## silver nickel oxide (Ag2NiO2) (C2/m, no. 12), (001) surface plane, terminated by Ag over O
r2SCAN results
work function: 5.12 eV

## GaAg2BSe4 (110) surface (I-4, no. 82), terminated by Se over AgGa, from the bulk band edges
HSE06 results
ionization potential: 5.94 eV

## lanthanum bismuth sulfide (La4Bi2S9) (Pnma, no. 62), (100) surface plane, terminated by a half-occupied layer of S over S, La, BiS, Bi, S, S, S, S, La, La, La, S, S, S, S, La, La, La, S, S, S, S, Bi, BiS, La, S, 2 S and S, from the bulk band edges
HSE06 results
ionization potential: 6.09 eV

## Li3HoSb2 (P-3m1), interstitial H
r²SCAN with HSE06 band edges results
remark: 4f levels left out
transition level above valence band (0/-1): 0.01 eV
transition level below conduction band (0/-1): 0.13 eV

## V2BaTeO8 (P2_1/c, no. 14), vanadium-on-Te antisite defect
r²SCAN with HSE06 band edges results
unpaired electrons (charge +1): 0.00
unpaired electrons (charge 0): 1
unpaired electrons (charge -1): 2

## Cr3Si (Pm-3n), (100) surface, ending in half a plane of Cr over Cr2Si
r2SCAN results
tensile surface stress averaged over directions: -1.8 N/m

## Y8P3Te4S (10-11) surface (R-3m, no. 166), terminated by 2 Y over PTe2S
r²SCAN+rVV10 results
work function: 2.97 eV

## In2ZnTeSe3 (P1, no. 1), vacancy on the In sublattice (VIn), Wyck. 1a, frac. coords. 0.49 0.52 0.0
r²SCAN+rVV10 with HSE06 band edges results
remark: further charges may be stable
zero phonon line (electron capture at charge +1): 1.11 eV
relaxation energy (electron capture at charge +1): 1.33 eV

## Ba2B4Se13 (P2_1/c, no. 14), small electron polaron
r2SCAN results
trapping energy: 0.65 eV
level below conduction band: 1.48 eV
distortion energy: 0.83 eV

## K2NiF4-type ZrBa2O4, Tm atom occupying a Ba lattice site (TmBa), under the most favorable growth conditions for the defect
r²SCAN with HSE06 band edges results
remark: further charges may be stable
formation energy with Fermi level at valence band top (charge +1): -2.14 eV
formation energy with Fermi level at valence band top (charge 0): 2.46 eV

## Bi2AsS2 (20-1) surface (C2/m, no. 12), terminated by Bi over S, from the bulk band edges
HSE06 results
ionization potential: 4.22 eV

## SnTe3O8 (Ia-3), self-trapped hole
r2SCAN results
trapping energy: 0.71 eV
level above valence band: 1.60 eV
distortion energy: 0.89 eV

## magnesium nickel oxide (Mg5Ni3O8) (R-3m, no. 166), (01-12) surface plane, terminated by Mg2Ni2O4 over Mg3NiO4 and, on the other side, terminated by Mg3NiO4 over Mg2Ni2O4
r²SCAN+U results
mean surface energy: 1.11 J/m²
filled surface states above valence top: 0.18 eV
empty surface states below conduction bottom: 0.72 eV
mean tensile surface stress averaged over directions: 3.5 N/m

## strontium titanium nitride (SrTiN2) (P4/nmm, no. 129), vacancy on the N sublattice (VN), Wyck. 2a, frac. coords. 0.75 0.25 0
DD-RSH-CAM results
transition level above valence band (+3/+2): 0.66 eV
transition level below conduction band (+3/+2): 1.68 eV
transition level above valence band (+2/+1): 1.11 eV
transition level below conduction band (+2/+1): 1.23 eV

## potassium neodymium sulfide (KNdS2) (R-3m, no. 166), interstitial Nd (Nd(i))
r²SCAN+rVV10 with HSE06 band edges results
remark: further charges may be stable
unpaired electrons outside 4f shells (charge +3): 0.00
unpaired electrons outside 4f shells (charge +2): 1

## lutetium gallium sulfide (Lu5GaS9) (P-1, no. 2), interstitial S (S(i)), under the most favorable growth conditions for the defect
r²SCAN with HSE06 band edges results
remark: further charges may be stable
formation energy with Fermi level at valence band top (charge +2): 0.01 eV
formation energy with Fermi level at valence band top (charge +1): 0.64 eV
formation energy with Fermi level at valence band top (charge 0): 1.15 eV
formation energy with Fermi level at valence band top (charge -1): 4.13 eV
formation energy with Fermi level at valence band top (charge -2): 6.23 eV

## ordered ZrSe0.5S1.5 (C2/m, no. 12), vacancy on the Se sublattice (VSe)
DD-RSH-CAM results
remark: further charges may be stable
transition level above valence band (+2/+1): 1.45 eV
transition level below conduction band (+2/+1): 0.05 eV
transition level above valence band (+1/0): 1.49 eV
transition level below conduction band (+1/0): 0.01 eV

## Bi3GaS6 (Cmc21), F on S's site, site 8b at 0.16 0.03 0.29
r²SCAN+rVV10 with HSE06 band edges results
transition level above valence band (+1/-1): 1.67 eV
transition level below conduction band (+1/-1): 0.47 eV

## CdMg2SeS2 (Cmc2_1, no. 36), Al atom occupying a Mg lattice site (AlMg)
DD-RSH-CAM results
remark: further charges may be stable
transition level above valence band (+1/-1): 4.17 eV
transition level below conduction band (+1/-1): 0.11 eV

## C20H4F10O6 (P2_1/c, no. 14), vacancy on the C sublattice (VC), Wyck. 4e, frac. coords [0.33, 0.7, 0.42]
r²SCAN+rVV10 with HSE06 band edges results
unpaired electrons (charge 0): 0.00
unpaired electrons (charge -1): 1

## Cs3AsS4 (cesium tetrathioarsenate) (Pnma, no. 62), vacancy on the As sublattice (VAs)
HSE06 results
transition level above valence band (-1/-3): 3.42 eV
transition level below conduction band (-1/-3): 0.06 eV

## BaP2 (P21/c)
r²SCAN+rVV10 results
formation energy: -1.02 eV per atom

## sodium tin sulfide (NaSnS2) (R-3m, no. 166), (10-14) surface plane, terminated by NaSnS2 over NaSnS2
r2SCAN results
outer atoms move out from slab middle (S): -0.27 Å
outer atoms move out from slab middle (Na): -0.05 Å
outer atoms move out from slab middle (Sn): 0.18 Å

## alpha-trisilicon tetranitride (P31c, no. 159), K atom occupying a Si lattice site (KSi), Wyckoff 6c, x = 0.08, y = 0.51, z = 0, in the chemical potential limit that most favors the defect
r²SCAN with HSE06 band edges results
remark: further charges may be stable
formation energy with Fermi level in mid gap: 5.95 eV